First-principles data

crystal  symmetry  method  relative energy vs. I4̄ ordering [meV/atom]
orthorhombic Li₂TlGaSe₄  Ama2, #40  GGA-PBEsol  29.07